Calculated properties

At the PBEsol level, a (112̄0) slab of KYS₂ (potassium yttrium sulfide) (R3̄m) (6.1 Å thin film) shows an ionization potential of 4.30 eV. According to WC, TiPt₃Si₄ (titanium platinum silicide) (Pm) has a density of states within about 0.4 eV of the Fermi level of 0.492 states/eV per atom.